Calculated properties

r2SCAN predicts that the recoil ejection of HfF4 from the surface of fluorinated monoclinic HfO2(-111), with 18.3 F per nm², then modified (O replaced by 2 F: 2.3 per nm²) (kick along the outward normal to the group HfF4 as a whole with ligands that it shared with its neighbours, which has 3 Hf-F and 2 F-Hf bonds to the surface and whose Hf lies 1.52 Å below the highest atom, 1.31 nm² cell at 0 K) (remark: not checked against measurements) has an E$_{removal}$ (neutral HfF$_{4}$ to infinite separation, unrelaxed) of 10.63 eV.